Computed values

## monoclinic BiSb3Te3S3 (Pm)
DFT-r2SCAN results
remark: doubtful: it includes the strain energy of another functional's geometry
BiSb3S6–BiSb3Te6 mixing energy (P21/m endmembers as reference): 30.80 meV/atom